## HfSSe, Sb substituting for Se in a sheet, 1 in 12
DFT (PBE) results
work function: 5.53 eV

## Ta2PdTeS2Se3, free-standing 2D crystal
DFT (PBE) results
remark: doubtful
work function: 4.95 eV

## NbTa2N3(10-10) slab in P-62c, no. 190, 13.5-Å-thick slab
r2SCAN meta-GGA results
work function: 4.52 eV

## nickel monosilicide(100) slab in Pmmn, no. 59, 5.9-Å-thick slab
r2SCAN meta-GGA results
work function: 4.97 eV
expt.: NiSi (Pnma): work function 4.82 eV

## yttrium hypocarbide, (11-20) thin film, ≈7-Å-thick layer
DFT (PBEsol) results
work function: 2.79 eV

## Pt3Hg in Pm-3m, (111) surface, 6.9 Å film
r2SCAN+rVV10 results
work function: 5.22 eV

## Al2CoRu(110) slab in Fm-3m, no. 225, 8.2-Å-thick slab
DFT-LDA results
work function: 5.03 eV

## Sn4Ni3(001) slab in C2/m, no. 12, 10.2-Å-thick slab
DFT (PBE) results
work function: 4.27 eV

## Al3Cu(10-10) slab in P-3m1, no. 164, 4.8-Å-thick slab
DFT (PBEsol) results
work function: 4.30 eV

## MoWSi4(110) slab in P4/mmm, no. 123, 4.6-Å-thick slab
DFT (PBE) results
work function: 4.43 eV

## tetragonal lanthanum carbide(110) slab in I4/mmm, no. 139, 14.0-Å-thick slab
DFT (PBE) results
work function: 2.40 eV

## full-Heusler Co2FeGe(110) slab, 4.0-Å-thick slab
DFT (PBEsol) results
work function: 4.73 eV

## 1T-platinum(IV) selenide in P-3m1, no. 164, free-standing 2D crystal, 3 monolayers
PBE+D3(BJ) results
work function: 4.64 eV

## VNb, (010) thin film, ~14 Å thick ({110} of the parent cubic lattice), outermost V replaced by Cr
DFT (PBEsol) results
work function: 4.49 eV

## AgLi2(11-20) slab in R3m, no. 160, 7.4-Å-thick slab
DFT (PBE) results
work function: 2.85 eV

## CuSn4, (110) film, about 8 Å thick, with Au for the outermost Sn
r2SCAN meta-GGA results
work function: 4.15 eV

## tantalum(III) nitride(11-20) slab in P-6m2, no. 187, 5.8-Å-thick slab
DFT (PBE) results
work function: 4.38 eV
expt.: TaN (phase not stated): work function 4.3 eV (film, approximate, gate metal)

## WMoTe4, As substituting for Te (site 4 of 4) in a sheet, 12.5% As
WC results
work function: 4.32 eV

## B20 cobalt monosilicide(001) slab, 11.0-Å-thick slab
MS2 results
work function: 4.56 eV
expt.: CoSi (P213): work function 4.87 eV (polycrystal)

## Al7Co(110) slab in P2/m, no. 10, 12.1-Å-thick slab
DFT (PBEsol) results
work function: 4.09 eV

## tantalum disilicide(001) slab in I4/mmm, no. 139, 4.1-Å-thick slab
revPBE results
work function: 4.45 eV
expt.: TaSi2 (P6222): work function 4.71 eV (298 K)

## Pb2Pd(101) slab in I4/mcm, no. 140, 6.7-Å-thick slab
DFT (PBEsol) results
work function: 4.02 eV

## Sn4As3 in R-3m, (10-11) surface, 7.0 Å film
DFT (PBEsol) results
work function: 4.39 eV

## lithium-intercalated graphite (LiC6), (10-10) surface plane, 11.2-Å-thick slab
DFT (PBEsol) results
work function: 5.51 eV